Compound  Symmetry  Case  Method  Remark  Result
YPaO4  I41/amd  (110) surface, 5.7 Å film  SevenNet-0 (machine-learned potential)  -  surface energy γ 1.14 J m-2
O<sub>2</sub>Ru  P4<sub>2</sub>/mnm  -  LDA  -  DOS near E<sub>F</sub> (about ±0.4 eV) 0.641 states/eV per atom
L12 Ni3Fe  Pm-3m  (111) surface, 8.2 Å film  revPBE  -  total magnetic moment per atom 1.22 μB per atom
AlNb  Cmmm  (010) face, 12.9 Å thick layer  r²SCAN+rVV10  doubtful: it includes the strain energy of another functional's geometry  surface energy γ 2.04 J m-2
GeSi  Pmma  (001) face, d<sub>slab</sub> = 16.5 Å, hydrogen termination  HSE06@PBE  -  E<sub>vac</sub> − E<sub>CBM</sub> 3.51 eV
4H-SnS2  P63mc  O substituting for S (site 2 of 2), 1 in 16  PBE+D3(BJ)  -  substitutional energy -1.10 eV
P<sub>3</sub>Ru<sub>3</sub>Sc<sub>2</sub>Zr  Amm2  -  WC  doubtful: it includes the strain energy of another functional's geometry  ScRuP–ZrRuP mixing energy (P-62m endmembers as reference) 5.820 meV/atom
Al<sub>2</sub>CoIr  P4/mmm  Ga<sub>Al</sub> defect, 6.25% Ga-doped  PBEsol  -  unit-cell parameter a 2.923 Å; c-axis lattice parameter 5.795 Å; mean distance between the dopant and its 14 nearest neighbours 2.698 Å; relative change in mean atomic volume 0.133 %